Task: estimate the SG4 result for RbKAuAs [P21/m] (remark: doubtful).
Answer: one-third of the trace of the high-frequency dielectric tensor 7.177 and static refractive index n(0) averaged over directions 2.679